- isolated slab with 6 metal-atom layers built from bulk antipolar Pbca ZrO₂ in the (001) orientation, indexed on a 10.1 × 5.3 × 5.1 Å cell, clean surfaces, 1 Ge substituting for Zr per 53 Å² cell, dopants in the subsurface cation layer: PBEsol on r²SCAN+rVV10 geometries (remark: not checked against measurements) solution energy (taking up rutile GeO2 and giving off monoclinic ZrO2) 0.325 eV per Ge, change on doping in the vacuum-level step (face near the dopants minus far face) 0.88 eV